## orthorhombic BiScSe3 (space group Pnma)
r2SCAN+rVV10 results
shear modulus: 20 GPa
Young's modulus: 51 GPa

## cubic YBi3O6 (space group Ia-3)
DFT-r2SCAN results
shear modulus: 15 GPa
Young's modulus: 45 GPa

## Pd3Au5 (space group Cmmm)
DFT-r2SCAN results
shear modulus: 33 GPa
Young's modulus: 93 GPa

## triclinic Ti8SnSi7 (space group P-1)
DFT-r2SCAN results
shear modulus: 91 GPa
Young's modulus: 227 GPa

## monoclinic CrNi15Sb4 (space group P21/m)
DFT-r2SCAN results
shear modulus: 66 GPa
Young's modulus: 177 GPa

## hexagonal Ca2CuZn2P3 (space group P63/mmc)
DFT-r2SCAN results
shear modulus: 53 GPa
Young's modulus: 129 GPa

## cubic Ba6HfO8 (space group Fm-3m)
DFT-r2SCAN results
shear modulus: 42 GPa
Young's modulus: 107 GPa

## monoclinic CoNi3Si4 (space group P21/m)
DFT-r2SCAN results
shear modulus: 90 GPa
Young's modulus: 234 GPa

## orthorhombic CaTi3O (space group Cmcm)
DFT-PBEsol results
shear modulus: 39 GPa
Young's modulus: 98 GPa

## monoclinic V15FeC8 (space group Cm)
DFT-r2SCAN results
shear modulus: 113 GPa
Young's modulus: 290 GPa

## orthorhombic K3AuGe4 (space group Pmmn)
r2SCAN+rVV10 results
shear modulus: 11 GPa
Young's modulus: 29 GPa

## trigonal Fe2Co3Ge (space group P-3m1)
DFT-r2SCAN results
shear modulus: 108 GPa
Young's modulus: 276 GPa

## orthorhombic MoNiB2 (space group Pnma)
DFT-r2SCAN results
shear modulus: 161 GPa
Young's modulus: 405 GPa

## orthorhombic CaHfO3 (space group Pnma)
r2SCAN+rVV10 results
shear modulus: 102 GPa
Young's modulus: 256 GPa

## tetragonal MgZr3Tc2 (space group P4/mmm)
DFT-r2SCAN results
shear modulus: 50 GPa
Young's modulus: 128 GPa

## monoclinic TiTa6W5 (space group P2/m)
DFT-r2SCAN results
shear modulus: 73 GPa
Young's modulus: 198 GPa